First-principles data

We ran PBEsol ΔSCF on r2SCAN+rVV10 geometries on a surface As atom (bonded to Ga, and to 2 O of the adsorbate; 1.4 Å above the adsorbate-free surface's top heavy atom) beside reacted O3 (split into O2 (on As and Ga) and O (on Ga)) on clean GaAs(110) surface (adsorbate coverage of 0.74 per nm²) (remark: its lab check passed, but had no case like this; its calibration, in a metal, may not carry over; other products may be lower; less sure, as electrons probably drifted into a level that the hole pulls down) and found that its BE(As 3d5/2) relative to E_vac of the surface prior to adsorption (single-line experimental calibration) is 47.46 eV.

We ran RPBE ΔSCF on r2SCAN+rVV10 geometries on an As atom (bonded to 3 H, and to Mo of the surface) of intact adsorbed AsH3 on clean Mo(110) surface (adsorbate coverage of 0.89 per nm²) (remark: its lab check passed, but had no case like this; its calibration, in a metal, may not carry over; at best metastable, as a reacted form is lower) and found that its binding energy of the As 3d5/2 photoemission line (zero at the Fermi level, calibrated using one measured line) is 42.46 eV.